At the r²SCAN level, Pd5InAl (P4/mmm, No. 123) shows a volume of 16 Å³ per atom.

At the r2SCAN+rVV10 level, ZrTi2S6 (P-31m, No. 162) shows a volume of 20 Å³ per atom.

According to GGA-PBEsol, LuPt2Si (P63/mmc) has a volume of 17 Å³ per atom.

According to r2SCAN+rVV10, La2IrI (P63/mmc, No. 194) has a volume of 31 Å³ per atom.